First-principles data

We ran HSE06 on r2SCAN geometries on a Ga atom (bonded to 4 O; 3.94 Å from the defect) at an O vacancy holding one H (charge +1; as H on metal; the missing O was bonded to 2 In and 1 Zn; nearest metals In at 2.1 Å, In at 2.1 Å, Zn at 2.3 Å, Ga at 2.9 Å and Zn at 3.1 Å) in amorphous InGaZnO4 (a-InGaZnO4) (remark: such values missed their lab check; a learned potential made the glass; the structure isn't a minimum in HSE06) and found that its quadrupole coupling C_Q of ⁷¹Ga is 13.5 MHz.